Calculated properties

Crystal & Symmetry & Method & Remark & ΔE_mix vs. Pm-3m RhAl and Pm-3m CuAl [meV per atom] \\
\hline
CuRhAl2 & P4/mmm & HISS & doubtful: the cell and its end members may not have kept one structure & -19.11 \\